SCAN run on CrSbO4 (space group Cmmm) finished: net magnetization = 0.5 μ_B/atom
GGA-PBEsol run on LiCa2RuO6 (space group I4/m, No. 87), uniaxially strained by +1.6% along [110], zero transverse strain finished: net magnetization = 0.1 μ_B/atom
MS-B86bl run on Fe4NiGa2 (space group R-3m, No. 166), +1.5% equibiaxial strain in (0001), other strain components zero finished: net magnetization = 1.3 μ_B/atom
GGA-PBEsol run on Zr2FeRh (space group Cmmm, No. 65) finished: net magnetization = 0.2 μ_B/atom
PBEsol+SOC run on MgFe2B2 (space group I4/mmm) finished: net magnetization = 0.0 μ_B/atom
SOGGA11 run on CrOs3Al2 (space group Cmmm, No. 65) finished: net magnetization = 0.0 μ_B/atom
r²SCAN run on Li2BaCrO4 (space group I-42m, No. 121), parallel magnetic moments finished: net magnetization = 0.2 μ_B/atom
GGA-PBEsol run on Ca4AgTiN2 (space group Amm2) finished: net magnetization = 0.4 μ_B/atom
optPBE-vdW run on ZnMnPd6 (space group P4/mmm, No. 123) finished: net magnetization = 0.5 μ_B/atom
GGA-PBEsol run on LaMnIn5 (space group P4/mmm, No. 123) finished: net magnetization = 0.4 μ_B/atom
DD-RSH-CAM run on C4H12Cl2CoN20 (space group P4nc, No. 104), under 8 GPa pressure finished: net magnetization = 0.0 μ_B/atom
r²SCAN run on CaCu3O4 (space group Cmmm, No. 65), ε_[010] = -0.5%, uniaxial finished: net magnetization = 0.1 μ_B/atom
r²SCAN+rVV10 run on Ta2Co7 (space group C2/m) finished: net magnetization = 1.0 μ_B/atom
r²SCAN run on SrCa2Ni9 (space group R-3m) finished: net magnetization = 0.2 μ_B/atom
GGA-PBEsol run on V3Mn2ReCo3Pt3 (space group P-1, No. 2), -0.75% equibiaxial strain in (100) (remark: doubtful) finished: net magnetization = 0.3 μ_B/atom
MVS run on TaIrCo4 (space group F-43m, No. 216), +1.5% equibiaxial strain in (001) finished: net magnetization = 1.3 μ_B/atom
BEEF-vdW run on GdAu2Ge2 (space group I4/mmm, No. 139) finished: net magnetization = 1.4 μ_B/atom
GGA-PBEsol run on Y2Fe8SiGe (space group Immm, No. 71) finished: net magnetization = 1.2 μ_B/atom
GGA-PBEsol run on NiAg2Cu4 (space group R3m) finished: net magnetization = 0.0 μ_B/atom
HSE run on D019 WCo3, +1.2% equibiaxial strain in (0001) finished: net magnetization = 0.7 μ_B/atom
SCAN run on Fe3Se3S (space group R-3m) finished: net magnetization = 1.2 μ_B/atom
r²SCAN run on FePt4AgGa2 (space group P4/mmm) (remark: not the ground state) finished: net magnetization = 0.5 μ_B/atom
r²SCAN run on CaV3O8 (space group C2/m, No. 12) finished: net magnetization = 0.1 μ_B/atom
r²SCAN run on Mn2Ag3 (space group I4/mmm, No. 139) (remark: not the ground state) finished: net magnetization = 1.7 μ_B/atom